SrYAlSe4 (P21/m) by r2SCAN -> r²SCAN bandgap excluding SOC 1.66 eV
CuP₄O₁₁ (#2) by r2SCAN -> calculated Eg^dir 1.48 eV